formula	symmetry	system	method	remark	formation energy [eV per atom]
Cu2Ga6AsP3Te4	Fmm2, No. 42	-	HSE	-	-0.43
TiSi2C3	Imm2, No. 44	-	optB86b-vdW	doubtful: it includes the strain energy of another functional's geometry	-0.14
Ca3Pd2Ag	P4/mmm	-	r2SCAN+SOC	-	-0.55
Co8Ni2Pt	C2/m	-	r²SCAN	-	-0.04
Ca6Cu6As3PSb2	P-6, No. 174	-	PET-OMAD-S (machine-learned potential)	-	-0.73
Sc3PdGe3	C2/m, No. 12	-	HSE	doubtful: it includes the strain energy of another functional's geometry	-0.98
ordered Hf1.5Zr0.5Co	Pmc2_1, No. 26	-	GGA-PBEsol	-	-0.31
Bi3InTe6	Cmc2_1, No. 36	-	DFT-LDA	doubtful: it includes the strain energy of another functional's geometry	-0.10
Pd8In	I4/mmm, No. 139	-	GGA-PBEsol	-	-0.22
ordered Mo0.25W0.75Au2	Imm2, No. 44	-	r²SCAN	-	0.42
Na4MgZnCl4Br4	Immm, No. 71	-	PBEsol+D3(BJ)	doubtful: it includes the strain energy of another functional's geometry	-1.70
Sr3PbBa2B2N6	I4mm, No. 107	-	PET-MAD-S 1.6 (machine-learned potential)	-	-0.91
Hf4ZrS4Se6	Cm	-	PET-OMat-S+D3(BJ) (machine-learned potential)	-	-1.48
Sr4MgZnSb2As2	Cm, No. 8	-	HSE	-	-1.08
V9Te2Se6	P1	-	DFT-LDA	doubtful: it includes the strain energy of another functional's geometry	-0.59
ordered PtSe0.75S0.25	Pm-3m, No. 221	-	SevenNet-l3i5 (machine-learned potential)	-	0.06
WAs	Cmcm, No. 63	-	TPSS	doubtful: it includes the strain energy of another functional's geometry	0.18
BiGaO3	P2_1/c, No. 14	-	mBEEF	doubtful: it includes the strain energy of another functional's geometry	-1.64
TaNb3Ir8	P1	-	DFT-LDA	doubtful: it includes the strain energy of another functional's geometry	-0.54
Nb6WPt	I4/mmm, No. 139	-	r²SCAN	-	-0.17
Bi3SbGa2Te9	Cm, No. 8	nanosheet, 1L	rVV10	-	-0.08
LiIn5S4Se4	P-42m, No. 111	-	MS2	doubtful: it includes the strain energy of another functional's geometry	-0.69
Mn3FeB2C2	Pm, No. 6	-	MACE-MPA-0 (machine-learned potential)	doubtful: it relaxed to a cell whose proportions differ from the given one's by over 8%	-0.12
NaInSe2	R-3m	-	LAK	doubtful: it includes the strain energy of another functional's geometry	-0.99
YZr3C2S2	P3m1, No. 156	-	PET-MAD-S 1.6 (machine-learned potential)	-	-1.57
Mo3Re2S7Te3	Cm, No. 8	nanosheet, 1L	r2SCAN+D3(BJ)	-	-0.53
LiBaInCl6	P312, No. 149	-	r2SCAN+SOC	doubtful: it includes the strain energy of another functional's geometry	-2.04
Hf3Zr2S6Te4	Cm, No. 8	-	MACE-MPA-0 (machine-learned potential)	doubtful: it includes the strain energy of another functional's geometry	-1.26
Rb2PdH4	I4/mmm, No. 139	-	PET-OMAD-S (machine-learned potential)	-	-0.30
Ca3RuFe2O9	P-3m1, No. 164	-	GGA-PBEsol	-	-1.96
BeNa2SnSe4	I-42m, No. 121	-	GGA-PBEsol	-	-0.68
Mg2Ni10As3P	C2, No. 5	-	HSE	-	-0.34